First-principles data

At the r²SCAN0 level, silicon dioxide (I212121) shows a net magnetic moment μ of 0.00 μB per atom.
According to r²SCAN+rVV10, K3WOHS4 (Pmn21) has a net magnetic moment μ of 0.00 μB per atom.
According to DFT (r2SCAN), FeReN2 (P63/mmc) has a net magnetic moment μ of 0.77 μB per atom.
According to DFT (r2SCAN), Sr2La2CoN4 (I4/mmm) has a net magnetic moment μ of 0.00 μB per atom.
According to r²SCAN+rVV10, CaCuN (P4/mmm) has a net magnetic moment μ of 0.00 μB per atom.
At the r²SCAN+rVV10 level, Mg7Fe4O8(OH)10 (P-3m1) shows a net magnetic moment μ of 0.00 μB per atom.
According to DFT (r2SCAN), Hf4Fe2In3Sn2 (P2/m) has a net magnetic moment μ of 0.00 μB per atom.
At the DFT (r2SCAN) level, Tc3Ni (P63/mmc) shows a net magnetic moment μ of 0.00 μB per atom.